Simulation summary

r²SCAN predicts that a Pt atom occupying a Si lattice site in Si2CN4 [Aea2] has a nearest-neighbor Pt-N distance (charge state -4) of 1.98 Å and a displacement of Pt from the lattice site in charge state -4 of 0.96 Å.